[r²SCAN+rVV10] SrBi2Se4 (space group #166): density = 6.60 g/cm³, energy above competing phases = 37 meV/atom, cohesive energy = 3.51 eV/atom
[r²SCAN+rVV10] Hg2CdTe2Se (space group #36): density = 7.20 g/cm³, energy above competing phases = 36 meV/atom, cohesive energy = 2.07 eV/atom
[r²SCAN+rVV10] SmGaSb2 (space group C2221): density = 7.46 g/cm³, energy above competing phases = 55 meV/atom, states at Fermi level = 0.20 per eV per atom; vs experiment: density 7.467 g/cm³ (orthorhombic, single crystal, calculated from lattice parameters, X-ray)
[r²SCAN+rVV10] Cu2GaTe3 (space group #44): density = 6.16 g/cm³, energy above competing phases = -2 meV/atom, cohesive energy = 3.37 eV/atom, states at Fermi level = 0.42 per eV per atom
[r2SCAN meta-GGA] YZr5N4 (space group #12): density = 6.59 g/cm³, energy above competing phases = 76 meV/atom, cohesive energy = 6.71 eV/atom, states at Fermi level = 0.37 per eV per atom
[r2SCAN meta-GGA] Ta3Pd (space group #223): density = 15.65 g/cm³, cohesive energy = 7.16 eV/atom, states at Fermi level = 0.86 per eV per atom
[r2SCAN meta-GGA] CuCdAlTe3 (space group #9): density = 5.45 g/cm³, energy above competing phases = 17 meV/atom, cohesive energy = 3.02 eV/atom
[r²SCAN+rVV10] Y5Al3C4 (space group P4/mbm): density = 4.59 g/cm³, energy above competing phases = 4 meV/atom, cohesive energy = 5.86 eV/atom, states at Fermi level = 0.35 per eV per atom
[r2SCAN meta-GGA] Sr2ZnS3 (space group #62): density = 3.94 g/cm³, energy above competing phases = 36 meV/atom, cohesive energy = 4.25 eV/atom
[r2SCAN meta-GGA] Hf8Zr7ReO32 (space group #1): density = 8.46 g/cm³, energy above competing phases = 50 meV/atom, cohesive energy = 7.53 eV/atom
[r2SCAN meta-GGA] Hf3Ru3SnAs2 (space group #189): density = 12.02 g/cm³, energy above competing phases = 106 meV/atom, cohesive energy = 5.96 eV/atom, states at Fermi level = 0.38 per eV per atom
[r2SCAN meta-GGA] Ti7Mo(CO3)16 (space group P-1): density = 2.76 g/cm³, energy above competing phases = 57 meV/atom, cohesive energy = 6.03 eV/atom
[r2SCAN meta-GGA] Er2WO6 (space group #13): density = 9.38 g/cm³, energy above competing phases = -55 meV/atom
[r²SCAN+rVV10] Rb2SbBr5 (space group #62): density = 4.01 g/cm³, energy above competing phases = 13 meV/atom, cohesive energy = 2.85 eV/atom
[r2SCAN meta-GGA] ScFePd6 (space group #225): density = 10.20 g/cm³, energy above competing phases = 24 meV/atom, cohesive energy = 4.65 eV/atom, states at Fermi level = 0.49 per eV per atom
[r2SCAN meta-GGA] Li2Ga7 (space group #160): density = 4.91 g/cm³, energy above competing phases = -27 meV/atom, cohesive energy = 2.79 eV/atom
[r2SCAN meta-GGA] LaNi2Zn3 (space group #191): density = 7.76 g/cm³, energy above competing phases = 14 meV/atom, cohesive energy = 3.28 eV/atom, states at Fermi level = 0.66 per eV per atom
[r²SCAN+rVV10] Ba3Sn2 (space group #96): density = 5.49 g/cm³, energy above competing phases = -14 meV/atom, cohesive energy = 3.56 eV/atom
[r²SCAN+rVV10] Mg3HgTe4 (space group #215): density = 4.83 g/cm³, energy above competing phases = 10 meV/atom, cohesive energy = 2.81 eV/atom
[r2SCAN meta-GGA] ErPtSi (space group #62): density = 11.92 g/cm³, energy above competing phases = 8 meV/atom, states at Fermi level = 0.39 per eV per atom
[r²SCANh] ZrCd7Sb16 (space group C2): density = 6.20 g/cm³, energy above competing phases = 120 meV/atom
[r2SCAN meta-GGA] Ag24Sb7NS32 (space group Cm): density = 4.97 g/cm³, energy above competing phases = 69 meV/atom, cohesive energy = 3.02 eV/atom
[r²SCAN+rVV10] KTO (KTaO3) (space group #221): density = 7.05 g/cm³, energy above competing phases = -95 meV/atom, cohesive energy = 6.52 eV/atom; vs experiment: density 7.015 g/cm³ (cubic, single crystal)
[r2SCAN meta-GGA] Pd2In (space group #62): density = 10.97 g/cm³, energy above competing phases = -10 meV/atom, cohesive energy = 4.09 eV/atom, states at Fermi level = 0.42 per eV per atom